Crystal & Theory & Remark & Site-to-site standard deviation of the +1/-1 thermodynamic transition level [eV] \\
\hline
amorphous indium zinc oxide (In:Zn = 1:5 in atomic ratio) with interstitial hydrogen & DD-PBE0 & a learned potential made the glass; not checked against measurements; some of its traps are shallow in r2SCAN, and may ionise in a larger cell & 0.19 \\